{"compound": "KEu2MoO6", "space_group": "C2/m", "method": "r2SCAN", "states at the Fermi level [per eV per atom]": 0.92}